Simulation summary

SG4 run on Ga2Al2N3P (R3m, rhombohedral), +1% (0001) biaxial strain finished: calculated VBM–CBM gap = 0.00 eV
WC run on CaIn2Sb (P4/mmm, tetragonal) finished: formation energy from the elements = -0.48 eV per atom
LDA+SOC run on TaPd (R-3m, rhombohedral) finished: V/N = 15.6 Å³ per atom
SG4 run on InGeP (P3m1, trigonal), -0.75% (0001) biaxial strain finished: V/N = 24.2 Å³ per atom
r2SCAN meta-GGA run on Rh2CoGe (I4/mmm), on the lattice of Rh2CoPb (remark: doubtful: it relaxed to a cell whose proportions differ from the given one's by over 8%) finished: DOS within ~0.2 eV of EF = 0.442 states/eV per atom, average band velocity magnitude at EF = 4.760 10⁵ m/s, spin polarization near EF = -16.33 %, single-crystal elastic constant C11 = 0.25 GPa, single-crystal elastic constant C12 = 173.7 GPa, single-crystal elastic constant C13 = 87.41 GPa
TASK run on ZnHF (Pmn21), on the lattice of MgHF finished: effective mass of electrons = 0.35 m_0
DFT (PBEsol) run on boron phosphide (P4_2/mnm, tetragonal) (remark: doubtful: the gap is so narrow that the bands may be inverted) finished: effective mass of electrons = 0.35 m_0; vs lab value: BP (zincblende, F-43m): electron mass 0.67 m_e (300 K)
DFT (PBEsol) run on K2AuCuSe2 (C2/m, monoclinic), +1.5% (010) biaxial strain finished: effective mass of electrons = 0.33 m_0
DFT (PBEsol) run on Mo10B4AsP (I422, tetragonal), [100] axis strained by +2%, remaining dimensions unchanged finished: DOS within ~0.4 eV of EF = 0.684 states/eV per atom, strain-induced change in total energy = 7.098 meV per atom, uniaxial stress (tension positive) = 8.753 GPa
MACE-MPA-0 (machine-learned potential) run on HfScRu (Pmmm, orthorhombic), -0.75% axial strain in the [010] direction finished: V/N = 18.7 Å³ per atom
DFT (PBEsol) run on PtCu3 (Pmm2, orthorhombic), [010] axis strained by -3%, remaining dimensions unchanged (remark: doubtful) finished: strain-induced change in total energy = 12.52 meV per atom
r2SCAN+D3(BJ)-ATM run on C6H11NSe5 (P1, triclinic), at 8 GPa finished: V/N = 9.9 Å³ per atom